Crystal & Symmetry & Case & Method & Remark & Result \\
\hline
rock-salt calcium selenide (001) surface & Fm-3m & 14.9 Å film & HSE06@PBE & - & ionization energy 5.39 eV \\
InBAl2Sb2P2 & Pmm2 & - & TPSS & doubtful: it includes the strain energy of another functional's geometry & mixing enthalpy with respect to Pmm2 InBAl2Sb4 and Pmm2 InBAl2P4 114.7 meV atom⁻¹ \\
Zn2SeS & P2 & - & PBE+D3(BJ) & doubtful: it includes the strain energy of another functional's geometry & formation energy from the elements -0.61 eV/atom \\
BaMg2Tl & Fm-3m & - & GGA-PBEsol & doubtful & average DOS within approximately ±0.2 eV of the Fermi level 0.379 states/eV per atom \\